Calculations on tetragonal ordered MgFeSn0.5Ge0.5 (P4mm) with PBEsol yield a theoretical bandgap energy of 0.0 eV.
Calculations on tetragonal PdCo4 (I4/m) with r²SCAN+rVV10 yield a theoretical bandgap energy of 0.0 eV.